Relaxed structures from a DFT study of these cases:
- a 2-atom Fe cluster on bare InP(110)
- a single Fe adatom on bare InP(110)
- a 3-atom Fe cluster on bare InP(110)

They can include metastable forms and reference structures, such as a clean host or a free molecule. Learned potentials proposed many of the starting structures, and made any amorphous part.

A slab (FeIn30P30, net moment 4 μB), relaxed in r2SCAN+rVV10 with the first 24 atoms held:
61
Lattice="12.4857 0 0 0 11.7716 0 0 0 27.3" pbc="T T F"
P 2.081 1.657 2.001
P 6.243 1.657 2.001
P 10.405 1.657 2.001
P 2.081 7.543 2.001
P 6.243 7.543 2.001
P 10.405 7.543 2.001
In 0 0.414 2.651
In 4.162 0.414 2.651
In 8.324 0.414 2.651
In 0 6.3 2.651
In 4.162 6.3 2.651
In 8.324 6.3 2.651
In 2.081 2.927 4.232
In 6.243 2.927 4.232
In 10.405 2.927 4.232
In 2.081 8.813 4.232
In 6.243 8.813 4.232
In 10.405 8.813 4.232
P 0 4.406 4.312
P 4.162 4.406 4.312
P 8.324 4.406 4.312
P 0 10.292 4.312
P 4.162 10.292 4.312
P 8.324 10.292 4.312
In 4.165 -0.001 6.384
P 2.081 1.487 6.37
P 6.25 1.489 6.371
P 10.409 1.488 6.389
In 4.165 5.915 6.405
In 8.333 5.905 6.388
In 12.481 5.906 6.388
P 2.076 7.4 6.382
P 6.255 7.4 6.382
P 10.407 7.419 6.406
In 0.001 11.753 6.408
In 8.329 11.756 6.406
P 4.164 10.256 8.442
In 10.405 2.941 8.515
In 2.092 2.969 8.458
In 6.232 2.971 8.46
P 8.33 4.416 8.465
P 12.481 4.414 8.465
P 4.162 4.465 8.524
P 0.041 10.278 8.507
P 8.284 10.289 8.508
In 2.116 8.728 8.602
In 6.214 8.732 8.599
In 10.403 8.837 8.579
Fe 4.162 6.313 9.953
In 4.16 0.371 10.059
In 8.341 0.449 10.125
In 12.463 0.442 10.12
In 0.031 6.314 10.144
In 8.29 6.315 10.145
P 2.122 1.684 10.713
P 6.196 1.688 10.716
P 2.228 7.351 10.728
P 6.096 7.355 10.726
P 10.403 1.71 10.786
P 10.404 7.528 10.785
In 4.147 3.855 11.651

A slab (FeIn30P30, net moment 4 μB), relaxed in PBEsol with the first 24 atoms held:
61
Lattice="12.4857 0 0 0 11.7716 0 0 0 27.3" pbc="T T F"
P 2.081 1.657 2.001
P 6.243 1.657 2.001
P 10.405 1.657 2.001
P 2.081 7.543 2.001
P 6.243 7.543 2.001
P 10.405 7.543 2.001
In 0 0.414 2.651
In 4.162 0.414 2.651
In 8.324 0.414 2.651
In 0 6.3 2.651
In 4.162 6.3 2.651
In 8.324 6.3 2.651
In 2.081 2.927 4.232
In 6.243 2.927 4.232
In 10.405 2.927 4.232
In 2.081 8.813 4.232
In 6.243 8.813 4.232
In 10.405 8.813 4.232
P 0 4.406 4.312
P 4.162 4.406 4.312
P 8.324 4.406 4.312
P 0 10.292 4.312
P 4.162 10.292 4.312
P 8.324 10.292 4.312
In 4.162 0.008 6.375
P 2.075 1.484 6.36
P 6.249 1.484 6.36
P 10.405 1.481 6.381
In 4.162 5.934 6.389
In 8.334 5.915 6.378
In 12.475 5.915 6.378
P 2.07 7.404 6.373
P 6.253 7.404 6.373
P 10.405 7.425 6.402
In 8.325 11.751 6.406
In 12.484 11.752 6.406
In 2.089 2.973 8.437
In 6.235 2.973 8.437
P 8.331 4.414 8.443
P 12.479 4.414 8.443
P 4.162 10.28 8.444
In 10.405 2.939 8.496
P 4.162 4.47 8.5
P 0.051 10.273 8.505
P 8.274 10.272 8.505
In 2.137 8.731 8.584
In 6.188 8.732 8.584
In 10.405 8.844 8.571
Fe 4.162 6.316 9.828
In 4.162 0.424 10.035
In 8.335 0.47 10.082
In 12.474 0.47 10.082
In 0.039 6.326 10.103
In 8.284 6.327 10.103
P 2.122 1.724 10.706
P 6.202 1.724 10.706
P 2.29 7.293 10.677
P 6.033 7.294 10.676
P 10.405 1.714 10.761
P 10.404 7.528 10.77
In 4.159 3.922 11.522

A slab (FeIn30P30, net moment 4 μB), relaxed in rev-vdW-DF2 with the first 24 atoms held:
61
Lattice="12.4857 0 0 0 11.7716 0 0 0 27.3" pbc="T T F"
P 2.081 1.657 2.001
P 6.243 1.657 2.001
P 10.405 1.657 2.001
P 2.081 7.543 2.001
P 6.243 7.543 2.001
P 10.405 7.543 2.001
In 0 0.414 2.651
In 4.162 0.414 2.651
In 8.324 0.414 2.651
In 0 6.3 2.651
In 4.162 6.3 2.651
In 8.324 6.3 2.651
In 2.081 2.927 4.232
In 6.243 2.927 4.232
In 10.405 2.927 4.232
In 2.081 8.813 4.232
In 6.243 8.813 4.232
In 10.405 8.813 4.232
P 0 4.406 4.312
P 4.162 4.406 4.312
P 8.324 4.406 4.312
P 0 10.292 4.312
P 4.162 10.292 4.312
P 8.324 10.292 4.312
In 4.162 0.001 6.412
P 2.076 1.498 6.4
P 6.248 1.498 6.4
P 10.405 1.49 6.419
In 4.162 5.909 6.435
In 8.333 5.901 6.418
In 12.476 5.901 6.418
P 2.073 7.408 6.408
P 6.251 7.408 6.408
P 10.405 7.429 6.436
In 0.001 11.742 6.444
In 8.322 11.742 6.443
In 2.091 2.956 8.527
In 6.232 2.956 8.527
P 8.331 4.421 8.518
P 12.479 4.421 8.518
P 4.162 10.286 8.507
In 10.405 2.92 8.578
P 4.162 4.479 8.593
In 10.405 8.821 8.644
P 0.05 10.273 8.569
P 8.274 10.273 8.569
In 2.138 8.713 8.656
In 6.186 8.712 8.656
Fe 4.162 6.35 9.932
In 4.162 0.397 10.176
In 8.337 0.435 10.222
In 12.473 0.436 10.222
In 0.04 6.307 10.248
In 8.284 6.307 10.249
P 2.115 1.726 10.833
P 6.21 1.726 10.833
P 2.288 7.334 10.823
P 6.035 7.333 10.823
P 10.405 1.725 10.893
P 10.405 7.556 10.906
In 4.163 4.05 11.772

A slab (FeIn30P30, net moment 4 μB), relaxed in r2SCAN+rVV10 with the first 24 atoms held:
61
Lattice="12.4857 0 0 0 11.7716 0 0 0 27.3" pbc="T T F"
P 2.081 1.657 2.001
P 6.243 1.657 2.001
P 10.405 1.657 2.001
P 2.081 7.543 2.001
P 6.243 7.543 2.001
P 10.405 7.543 2.001
In 0 0.414 2.651
In 4.162 0.414 2.651
In 8.324 0.414 2.651
In 0 6.3 2.651
In 4.162 6.3 2.651
In 8.324 6.3 2.651
In 2.081 2.927 4.232
In 6.243 2.927 4.232
In 10.405 2.927 4.232
In 2.081 8.813 4.232
In 6.243 8.813 4.232
In 10.405 8.813 4.232
P 0 4.406 4.312
P 4.162 4.406 4.312
P 8.324 4.406 4.312
P 0 10.292 4.312
P 4.162 10.292 4.312
P 8.324 10.292 4.312
In 4.217 0.051 6.345
In 12.476 0.015 6.389
In 8.278 0.05 6.372
P 2.087 1.488 6.37
P 10.397 1.509 6.392
In 8.322 5.848 6.427
In 4.179 5.906 6.391
In 12.47 5.901 6.383
P 2.072 7.378 6.379
P 6.27 7.387 6.376
P 10.39 7.398 6.404
P 6.243 1.596 6.463
P 4.169 10.189 8.333
Fe 6.208 2.933 8.427
In 2.149 2.994 8.44
P 4.317 4.357 8.423
In 10.35 2.991 8.502
P 8.152 4.297 8.468
P 0.006 4.401 8.46
In 2.059 8.778 8.533
In 6.281 8.773 8.543
P 0.015 10.33 8.501
P 8.323 10.327 8.464
In 10.404 8.838 8.555
In 4.17 0.27 9.953
In 8.409 0.46 10.108
In 12.481 0.491 10.125
In 8.318 6.232 10.068
In 12.48 6.304 10.111
In 4.17 6.241 10.164
P 6.194 1.642 10.437
P 2.206 1.653 10.676
P 10.379 7.509 10.749
P 10.431 1.763 10.791
P 2.084 7.524 10.762
P 6.265 7.514 10.762
In 4.454 3.459 11.485

A slab (FeIn30P30, net moment 4 μB), relaxed in PBEsol with the first 24 atoms held:
61
Lattice="12.4857 0 0 0 11.7716 0 0 0 27.3" pbc="T T F"
P 2.081 1.657 2.001
P 6.243 1.657 2.001
P 10.405 1.657 2.001
P 2.081 7.543 2.001
P 6.243 7.543 2.001
P 10.405 7.543 2.001
In 0 0.414 2.651
In 4.162 0.414 2.651
In 8.324 0.414 2.651
In 0 6.3 2.651
In 4.162 6.3 2.651
In 8.324 6.3 2.651
In 2.081 2.927 4.232
In 6.243 2.927 4.232
In 10.405 2.927 4.232
In 2.081 8.813 4.232
In 6.243 8.813 4.232
In 10.405 8.813 4.232
P 0 4.406 4.312
P 4.162 4.406 4.312
P 8.324 4.406 4.312
P 0 10.292 4.312
P 4.162 10.292 4.312
P 8.324 10.292 4.312
In 4.23 0.071 6.331
In 12.475 0.022 6.38
In 8.265 0.069 6.358
P 2.089 1.487 6.359
P 10.394 1.51 6.381
In 8.318 5.84 6.426
In 4.181 5.91 6.381
In 12.471 5.911 6.371
P 2.076 7.382 6.373
P 6.273 7.386 6.367
P 10.384 7.394 6.394
P 6.242 1.646 6.499
P 4.18 10.199 8.31
Fe 6.201 2.933 8.424
In 2.156 2.997 8.419
P 8.098 4.241 8.442
P 4.369 4.309 8.38
P 0.007 4.398 8.433
P 8.326 10.326 8.433
In 10.345 2.994 8.481
In 2.067 8.792 8.517
In 6.286 8.776 8.525
In 10.405 8.84 8.535
P 0.017 10.33 8.484
In 4.188 0.304 9.908
In 8.316 6.21 10.01
In 0.008 0.511 10.083
In 8.429 0.476 10.056
In 4.175 6.233 10.089
In 12.482 6.313 10.061
P 6.221 1.692 10.348
P 2.218 1.673 10.655
P 2.095 7.511 10.726
P 6.268 7.493 10.727
P 10.37 7.492 10.713
P 10.445 1.778 10.767
In 4.449 3.47 11.38

A slab (FeIn30P30, net moment 4 μB), relaxed in rev-vdW-DF2 with the first 24 atoms held:
61
Lattice="12.4857 0 0 0 11.7716 0 0 0 27.3" pbc="T T F"
P 2.081 1.657 2.001
P 6.243 1.657 2.001
P 10.405 1.657 2.001
P 2.081 7.543 2.001
P 6.243 7.543 2.001
P 10.405 7.543 2.001
In 0 0.414 2.651
In 4.162 0.414 2.651
In 8.324 0.414 2.651
In 0 6.3 2.651
In 4.162 6.3 2.651
In 8.324 6.3 2.651
In 2.081 2.927 4.232
In 6.243 2.927 4.232
In 10.405 2.927 4.232
In 2.081 8.813 4.232
In 6.243 8.813 4.232
In 10.405 8.813 4.232
P 0 4.406 4.312
P 4.162 4.406 4.312
P 8.324 4.406 4.312
P 0 10.292 4.312
P 4.162 10.292 4.312
P 8.324 10.292 4.312
In 12.475 0.012 6.418
In 4.23 0.062 6.371
In 8.264 0.061 6.397
P 2.088 1.498 6.397
P 10.395 1.519 6.418
In 4.182 5.891 6.426
In 12.471 5.893 6.413
P 2.075 7.383 6.408
P 6.272 7.389 6.402
P 10.386 7.397 6.429
P 6.241 1.652 6.531
In 8.319 5.828 6.465
P 4.175 10.195 8.371
Fe 6.199 2.919 8.495
In 2.156 2.973 8.508
P 4.36 4.324 8.477
P 8.102 4.253 8.518
P 0.007 4.404 8.513
P 0.012 10.331 8.548
P 8.329 10.327 8.499
In 10.345 2.971 8.565
In 2.061 8.769 8.589
In 6.287 8.758 8.597
In 10.405 8.816 8.609
In 4.179 0.259 10.048
In 8.427 0.433 10.206
In 12.481 0.473 10.229
In 4.172 6.246 10.222
In 8.315 6.198 10.154
In 12.48 6.295 10.207
P 6.213 1.682 10.468
P 2.21 1.667 10.784
P 10.437 1.787 10.902
P 2.088 7.55 10.861
P 6.27 7.531 10.859
P 10.37 7.521 10.851
In 4.471 3.479 11.61

A slab (Fe2In30P30, net moment 6 μB), relaxed in r2SCAN+rVV10 with the first 24 atoms held:
62
Lattice="12.4857 0 0 0 11.7716 0 0 0 27.3" pbc="T T F"
P 2.081 1.657 2.001
P 6.243 1.657 2.001
P 10.405 1.657 2.001
P 2.081 7.543 2.001
P 6.243 7.543 2.001
P 10.405 7.543 2.001
In 0 0.414 2.651
In 4.162 0.414 2.651
In 8.324 0.414 2.651
In 0 6.3 2.651
In 4.162 6.3 2.651
In 8.324 6.3 2.651
In 2.081 2.927 4.232
In 6.243 2.927 4.232
In 10.405 2.927 4.232
In 2.081 8.813 4.232
In 6.243 8.813 4.232
In 10.405 8.813 4.232
P 0 4.406 4.312
P 4.162 4.406 4.312
P 8.324 4.406 4.312
P 0 10.292 4.312
P 4.162 10.292 4.312
P 8.324 10.292 4.312
In 0.048 0.022 6.407
In 4.152 0.021 6.396
In 8.234 0.034 6.38
P 2.086 1.54 6.4
P 10.355 1.52 6.422
P 6.203 1.556 6.414
In 0.004 5.878 6.395
In 4.172 5.87 6.409
In 8.299 5.868 6.407
P 10.39 7.347 6.351
P 2.091 7.362 6.35
P 6.246 7.396 6.393
Fe 10.539 0.051 8.428
In 2.146 8.849 8.425
P 4.105 4.416 8.506
P 8.281 4.43 8.53
P 12.466 4.404 8.483
In 10.419 8.762 8.463
In 6.327 8.877 8.51
P 0.015 10.268 8.545
P 4.22 10.338 8.483
P 8.425 10.429 8.549
In 2.023 2.861 8.642
In 6.202 2.918 8.625
In 10.36 2.969 8.619
Fe 0.088 0.399 9.844
In 0.022 6.325 10.084
In 4.182 6.364 10.108
In 4.066 0.471 10.182
In 8.286 6.359 10.163
P 10.508 1.217 10.478
In 8.136 0.188 10.703
P 2.063 7.634 10.711
P 1.893 1.513 10.77
P 6.239 7.647 10.78
P 10.431 7.581 10.755
P 6.11 1.738 10.857
In 12.396 9.918 11.625

A slab (Fe2In30P30, net moment 6 μB), relaxed in r2SCAN+rVV10 with the first 24 atoms held:
62
Lattice="12.4857 0 0 0 11.7716 0 0 0 27.3" pbc="T T F"
P 2.081 1.657 2.001
P 6.243 1.657 2.001
P 10.405 1.657 2.001
P 2.081 7.543 2.001
P 6.243 7.543 2.001
P 10.405 7.543 2.001
In 0 0.414 2.651
In 4.162 0.414 2.651
In 8.324 0.414 2.651
In 0 6.3 2.651
In 4.162 6.3 2.651
In 8.324 6.3 2.651
In 2.081 2.927 4.232
In 6.243 2.927 4.232
In 10.405 2.927 4.232
In 2.081 8.813 4.232
In 6.243 8.813 4.232
In 10.405 8.813 4.232
P 0 4.406 4.312
P 4.162 4.406 4.312
P 8.324 4.406 4.312
P 0 10.292 4.312
P 4.162 10.292 4.312
P 8.324 10.292 4.312
P 6.247 7.359 6.346
In 4.266 0.035 6.381
In 8.341 0.019 6.39
In 12.433 0.018 6.393
P 2.032 1.539 6.424
P 6.288 1.547 6.396
P 10.389 1.547 6.415
In 4.155 5.888 6.387
In 8.325 5.865 6.408
In 12.46 5.881 6.402
P 2.063 7.366 6.369
P 10.391 7.388 6.388
Fe 2.519 0.158 8.355
In 6.255 8.846 8.422
P 4.155 4.419 8.476
P 8.233 4.419 8.512
P 12.425 4.438 8.518
In 2.085 8.775 8.505
In 10.406 8.836 8.52
P 0.018 10.327 8.508
P 8.333 10.324 8.468
In 6.167 2.836 8.649
In 2.047 3.015 8.618
In 10.334 2.953 8.596
P 4.154 10.284 8.624
Fe 4.287 0.4 9.947
In 4.147 6.322 10.099
In 8.299 6.357 10.128
In 8.222 0.44 10.167
In 12.408 6.343 10.176
In 12.355 0.414 10.275
P 2.202 1.305 10.485
P 6.188 7.638 10.716
P 6.103 1.54 10.813
P 10.295 1.702 10.826
P 2.063 7.554 10.782
P 10.355 7.627 10.799
In 4.061 9.895 11.645

A slab (Fe2In30P30, net moment 6 μB), relaxed in r2SCAN+rVV10 with the first 24 atoms held:
62
Lattice="12.4857 0 0 0 11.7716 0 0 0 27.3" pbc="T T F"
P 2.081 1.657 2.001
P 6.243 1.657 2.001
P 10.405 1.657 2.001
P 2.081 7.543 2.001
P 6.243 7.543 2.001
P 10.405 7.543 2.001
In 0 0.414 2.651
In 4.162 0.414 2.651
In 8.324 0.414 2.651
In 0 6.3 2.651
In 4.162 6.3 2.651
In 8.324 6.3 2.651
In 2.081 2.927 4.232
In 6.243 2.927 4.232
In 10.405 2.927 4.232
In 2.081 8.813 4.232
In 6.243 8.813 4.232
In 10.405 8.813 4.232
P 0 4.406 4.312
P 4.162 4.406 4.312
P 8.324 4.406 4.312
P 0 10.292 4.312
P 4.162 10.292 4.312
P 8.324 10.292 4.312
P 6.243 7.365 6.341
In 0.001 0.031 6.381
In 4.235 0.086 6.356
In 8.252 0.086 6.356
P 2.09 1.516 6.396
P 10.396 1.516 6.396
In -0.001 5.871 6.392
In 4.173 5.858 6.404
In 8.31 5.856 6.407
P 2.08 7.357 6.384
P 10.404 7.356 6.385
P 6.244 1.663 6.512
P 4.332 4.293 8.431
P 8.154 4.293 8.438
P 4.152 10.246 8.366
P 8.335 10.249 8.368
In 2.136 2.94 8.549
In 10.351 2.94 8.548
P 0 4.392 8.492
In 2.064 8.812 8.491
In 6.245 8.782 8.464
In 10.423 8.814 8.491
P 0.001 10.319 8.472
Fe 6.241 2.935 8.57
Fe 6.241 5.181 9.594
In 4.038 0.293 10.061
In 8.45 0.297 10.064
In 0.001 0.448 10.129
In 0 6.298 10.117
In 3.914 6.208 10.179
In 8.572 6.213 10.175
P 6.243 1.384 10.397
P 6.245 7.369 10.571
P 2.094 1.666 10.794
P 10.396 1.668 10.795
P 2.011 7.624 10.801
P 10.476 7.626 10.801
In 6.203 3.618 11.682

A slab (Fe2In30P30, net moment 6 μB), relaxed in PBEsol with the first 24 atoms held:
62
Lattice="12.4857 0 0 0 11.7716 0 0 0 27.3" pbc="T T F"
P 2.081 1.657 2.001
P 6.243 1.657 2.001
P 10.405 1.657 2.001
P 2.081 7.543 2.001
P 6.243 7.543 2.001
P 10.405 7.543 2.001
In 0 0.414 2.651
In 4.162 0.414 2.651
In 8.324 0.414 2.651
In 0 6.3 2.651
In 4.162 6.3 2.651
In 8.324 6.3 2.651
In 2.081 2.927 4.232
In 6.243 2.927 4.232
In 10.405 2.927 4.232
In 2.081 8.813 4.232
In 6.243 8.813 4.232
In 10.405 8.813 4.232
P 0 4.406 4.312
P 4.162 4.406 4.312
P 8.324 4.406 4.312
P 0 10.292 4.312
P 4.162 10.292 4.312
P 8.324 10.292 4.312
In 4.243 0.103 6.344
In 8.243 0.103 6.344
P 6.243 7.37 6.335
In 0 0.034 6.373
P 2.091 1.514 6.385
P 10.395 1.514 6.385
In 0 5.88 6.382
In 4.178 5.863 6.397
In 8.307 5.862 6.397
P 2.083 7.357 6.376
P 10.402 7.357 6.376
P 6.243 1.705 6.544
P 4.157 10.244 8.341
P 8.33 10.245 8.342
P 4.385 4.251 8.388
P 8.1 4.251 8.39
In 2.147 2.953 8.521
In 10.34 2.953 8.521
P 0 4.388 8.466
In 2.066 8.812 8.479
In 6.243 8.773 8.463
In 10.42 8.813 8.479
P 0.001 10.315 8.459
Fe 6.242 2.948 8.552
Fe 6.243 5.162 9.547
In 4.016 0.319 9.997
In 8.472 0.319 9.998
In 0.001 0.467 10.082
In 3.927 6.182 10.112
In 8.559 6.183 10.111
In 0 6.304 10.071
P 6.244 1.406 10.299
P 6.243 7.33 10.542
P 2.089 1.685 10.768
P 10.399 1.685 10.769
P 2.028 7.6 10.766
P 10.458 7.601 10.766
In 6.231 3.619 11.563

A slab (Fe2In30P30, net moment 6 μB), relaxed in rev-vdW-DF2 with the first 24 atoms held:
62
Lattice="12.4857 0 0 0 11.7716 0 0 0 27.3" pbc="T T F"
P 2.081 1.657 2.001
P 6.243 1.657 2.001
P 10.405 1.657 2.001
P 2.081 7.543 2.001
P 6.243 7.543 2.001
P 10.405 7.543 2.001
In 0 0.414 2.651
In 4.162 0.414 2.651
In 8.324 0.414 2.651
In 0 6.3 2.651
In 4.162 6.3 2.651
In 8.324 6.3 2.651
In 2.081 2.927 4.232
In 6.243 2.927 4.232
In 10.405 2.927 4.232
In 2.081 8.813 4.232
In 6.243 8.813 4.232
In 10.405 8.813 4.232
P 0 4.406 4.312
P 4.162 4.406 4.312
P 8.324 4.406 4.312
P 0 10.292 4.312
P 4.162 10.292 4.312
P 8.324 10.292 4.312
In 0 0.025 6.412
In 4.243 0.093 6.384
In 8.243 0.093 6.384
P 2.09 1.524 6.424
P 10.396 1.524 6.424
In 4.176 5.847 6.438
In 8.308 5.846 6.44
In -0.001 5.861 6.424
P 2.081 7.359 6.411
P 6.243 7.372 6.369
P 10.404 7.359 6.411
P 6.243 1.71 6.573
P 4.155 10.245 8.408
P 8.331 10.246 8.409
P 4.371 4.264 8.476
P 8.114 4.264 8.479
P 0 4.394 8.548
In 2.064 8.794 8.549
In 6.243 8.752 8.533
In 10.422 8.795 8.549
P 0 10.321 8.527
In 2.142 2.924 8.611
Fe 6.242 2.941 8.645
In 10.344 2.924 8.611
Fe 6.241 5.171 9.68
In 4.025 0.274 10.15
In 8.462 0.275 10.152
In 0.001 0.438 10.231
In -0.001 6.292 10.216
In 3.914 6.183 10.266
In 8.57 6.185 10.264
P 6.243 1.416 10.436
P 6.243 7.369 10.679
P 2.096 1.687 10.907
P 10.392 1.688 10.907
P 2.02 7.643 10.901
P 10.465 7.644 10.9
In 6.224 3.645 11.78

A slab (Fe3In30P30, net moment 10 μB), relaxed in r2SCAN+rVV10 with the first 24 atoms held:
63
Lattice="12.4857 0 0 0 11.7716 0 0 0 27.3" pbc="T T F"
P 2.081 1.657 2.001
P 6.243 1.657 2.001
P 10.405 1.657 2.001
P 2.081 7.543 2.001
P 6.243 7.543 2.001
P 10.405 7.543 2.001
In 0 0.414 2.651
In 4.162 0.414 2.651
In 8.324 0.414 2.651
In 0 6.3 2.651
In 4.162 6.3 2.651
In 8.324 6.3 2.651
In 2.081 2.927 4.232
In 6.243 2.927 4.232
In 10.405 2.927 4.232
In 2.081 8.813 4.232
In 6.243 8.813 4.232
In 10.405 8.813 4.232
P 0 4.406 4.312
P 4.162 4.406 4.312
P 8.324 4.406 4.312
P 0 10.292 4.312
P 4.162 10.292 4.312
P 8.324 10.292 4.312
P 2.09 1.358 6.259
P 6.25 1.495 6.397
P 10.388 1.477 6.366
In 4.263 5.941 6.361
In 8.324 5.946 6.39
In 12.423 5.934 6.383
P 6.271 7.492 6.437
P 10.396 7.468 6.423
In 4.216 11.705 6.437
In 8.316 11.721 6.441
In 12.44 11.72 6.42
P 2.099 7.41 6.452
In 2.127 2.908 8.204
In 10.354 3.005 8.415
In 6.207 3.015 8.483
P 0.022 4.421 8.47
P 4.117 4.542 8.466
P 8.291 4.488 8.471
Fe 2.086 5.933 8.584
P 8.324 10.27 8.569
P 12.479 10.344 8.579
P 4.15 10.361 8.628
In 2.075 8.844 8.688
In 6.193 8.755 8.733
In 10.444 8.753 8.705
Fe 0.065 6.142 10.025
In 8.272 0.502 10.104
In 0.004 0.597 10.091
In 4.171 0.636 10.154
In 8.366 6.35 10.242
Fe 1.902 4.607 10.518
P 2.053 1.99 10.65
P 2.058 7.14 10.614
P 10.386 1.814 10.713
P 6.26 1.849 10.787
P 10.629 7.254 10.753
P 6.247 7.461 10.902
In 4.378 5.625 11.094
In 11.889 4.177 11.916

A slab (Fe3In30P30, net moment 10 μB), relaxed in r2SCAN+rVV10 with the first 24 atoms held:
63
Lattice="12.4857 0 0 0 11.7716 0 0 0 27.3" pbc="T T F"
P 2.081 1.657 2.001
P 6.243 1.657 2.001
P 10.405 1.657 2.001
P 2.081 7.543 2.001
P 6.243 7.543 2.001
P 10.405 7.543 2.001
In 0 0.414 2.651
In 4.162 0.414 2.651
In 8.324 0.414 2.651
In 0 6.3 2.651
In 4.162 6.3 2.651
In 8.324 6.3 2.651
In 2.081 2.927 4.232
In 6.243 2.927 4.232
In 10.405 2.927 4.232
In 2.081 8.813 4.232
In 6.243 8.813 4.232
In 10.405 8.813 4.232
P 0 4.406 4.312
P 4.162 4.406 4.312
P 8.324 4.406 4.312
P 0 10.292 4.312
P 4.162 10.292 4.312
P 8.324 10.292 4.312
In 12.466 0.102 6.317
P 10.4 7.319 6.332
In 4.168 0.011 6.392
In 8.285 0.04 6.385
P 2.097 1.515 6.384
P 10.371 1.541 6.414
P 6.22 1.552 6.415
In 8.303 5.846 6.415
In 0.038 5.873 6.428
In 4.181 5.85 6.423
P 2.111 7.365 6.367
P 6.249 7.379 6.393
In 10.319 8.89 8.297
P 0.031 10.322 8.342
P 0.037 4.375 8.49
P 8.382 4.367 8.512
In 2.149 8.711 8.55
In 6.2 8.806 8.543
P 4.147 10.309 8.474
P 8.263 10.322 8.465
In 2.112 2.88 8.572
In 6.226 2.97 8.604
P 4.143 4.465 8.561
In 10.485 2.838 8.665
In 8.161 6.297 10.111
Fe 12.357 8.91 10.126
In 4.184 0.411 10.178
In 8.379 0.411 10.185
In 3.886 6.449 10.197
In 0.131 0.065 10.535
In 0.284 5.828 10.529
P 10.439 7.473 10.58
P 10.514 1.517 10.848
P 2.108 1.638 10.792
P 6.282 1.642 10.799
P 6.148 7.578 10.793
Fe 1.774 7.903 11.104
P 0.764 9.725 12.112
Fe 12.018 7.796 12.187

A slab (Fe3In30P30, net moment 2 μB), relaxed in r2SCAN+rVV10 with the first 24 atoms held:
63
Lattice="12.4857 0 0 0 11.7716 0 0 0 27.3" pbc="T T F"
P 2.081 1.657 2.001
P 6.243 1.657 2.001
P 10.405 1.657 2.001
P 2.081 7.543 2.001
P 6.243 7.543 2.001
P 10.405 7.543 2.001
In 0 0.414 2.651
In 4.162 0.414 2.651
In 8.324 0.414 2.651
In 0 6.3 2.651
In 4.162 6.3 2.651
In 8.324 6.3 2.651
In 2.081 2.927 4.232
In 6.243 2.927 4.232
In 10.405 2.927 4.232
In 2.081 8.813 4.232
In 6.243 8.813 4.232
In 10.405 8.813 4.232
P 0 4.406 4.312
P 4.162 4.406 4.312
P 8.324 4.406 4.312
P 0 10.292 4.312
P 4.162 10.292 4.312
P 8.324 10.292 4.312
P 2.094 1.377 6.279
P 2.075 7.373 6.34
P 6.252 1.532 6.423
P 10.415 1.51 6.411
In 4.177 5.911 6.407
In 8.315 5.888 6.407
In 12.444 5.922 6.39
P 6.25 7.414 6.398
P 10.375 7.411 6.387
In 4.234 11.735 6.408
In 12.441 11.718 6.409
In 8.332 11.762 6.426
In 1.992 2.756 8.329
P 8.338 4.422 8.504
P 0.012 4.528 8.527
In 2.135 8.718 8.515
P 0.028 10.196 8.47
P 4.168 10.287 8.511
P 8.354 10.261 8.509
In 6.228 2.984 8.578
In 10.442 2.955 8.559
P 4.147 4.561 8.612
In 10.437 8.696 8.639
In 6.246 8.764 8.621
Fe 2.098 5.106 9.464
Fe 4.3 6.449 9.947
In 12.412 0.311 10.093
In 4.194 0.44 10.129
In 8.303 0.414 10.136
Fe 12.479 6.127 10.197
In 8.371 6.332 10.213
P 2.165 7.108 10.524
P 2 1.634 10.666
P 6.236 1.703 10.817
P 10.425 1.656 10.794
P 6.181 7.436 10.782
P 10.576 7.358 10.776
In 0.35 3.894 11.821
In 3.371 4.83 12.049

A slab (Fe3In30P30, net moment 2 μB), relaxed in r2SCAN+rVV10 with the first 24 atoms held:
63
Lattice="12.4857 0 0 0 11.7716 0 0 0 27.3" pbc="T T F"
P 2.081 1.657 2.001
P 6.243 1.657 2.001
P 10.405 1.657 2.001
P 2.081 7.543 2.001
P 6.243 7.543 2.001
P 10.405 7.543 2.001
In 0 0.414 2.651
In 4.162 0.414 2.651
In 8.324 0.414 2.651
In 0 6.3 2.651
In 4.162 6.3 2.651
In 8.324 6.3 2.651
In 2.081 2.927 4.232
In 6.243 2.927 4.232
In 10.405 2.927 4.232
In 2.081 8.813 4.232
In 6.243 8.813 4.232
In 10.405 8.813 4.232
P 0 4.406 4.312
P 4.162 4.406 4.312
P 8.324 4.406 4.312
P 0 10.292 4.312
P 4.162 10.292 4.312
P 8.324 10.292 4.312
P 2.082 1.451 6.345
P 2.087 7.337 6.318
P 10.377 7.366 6.346
P 6.24 1.526 6.414
P 10.406 1.508 6.403
In 4.206 5.891 6.42
In 8.311 5.862 6.417
In 12.449 5.879 6.41
P 6.262 7.409 6.399
In 4.194 11.756 6.412
In 8.318 11.764 6.422
In 12.461 11.766 6.385
In 2.127 8.722 8.449
P 0.031 10.21 8.391
In 1.931 2.772 8.481
P 8.386 4.386 8.515
In 10.414 8.748 8.493
P 4.151 10.299 8.512
P 8.322 10.258 8.495
In 10.5 2.867 8.593
In 6.26 2.955 8.575
P 4.189 4.544 8.625
In 6.208 8.756 8.619
P 12.408 4.645 8.667
Fe 2.115 5.322 9.025
Fe 4.348 6.417 9.967
In 8.334 0.397 10.146
In 4.201 0.444 10.159
In 8.232 6.293 10.205
Fe 0.112 6.337 10.292
In 12.433 11.753 10.421
P 2.227 7.087 10.472
P 10.534 7.307 10.608
P 1.971 1.525 10.736
P 10.477 1.563 10.811
P 6.268 1.684 10.812
P 6.164 7.509 10.832
In 12.44 8.916 11.459
In 0.548 3.901 11.607
